Formula, System, Method, Remark, ΔBE(In 3d) relative to the In mean in the defect-free film [eV]
a-InGaZnO4 (cooling rate 270 K/ps), "In atom (neighbours O at 2.07, 2.10, 2.16 and 2.17 Å; H at 1.78 Å; nearest metal Zn at 3.14 Å; 1.78 Å from the defect) at an O vacancy holding one H (charge +1; as H on metal; the missing O was bonded to 2 In, 1 Ga and 1 Zn; nearest metals In at 2.0 Å, Zn at 2.2 Å, In at 2.8 Å, Ga at 3.3 Å and Ga at 3.5 Å)", r2SCAN ΔSCF, "not checked against measurements; a learned potential made the glass; includes a lasting rearrangement of the glass; without the cell's charged background, about 0.2 eV higher per unit of positive charge", 0.03